First-principles data

## AlGaSnBi2 intermetallic [P4/nmm, No. 129]
HSE06 results
density of states N(E) averaged over approximately E_F ± 0.4 eV: 0.438 states/eV per atom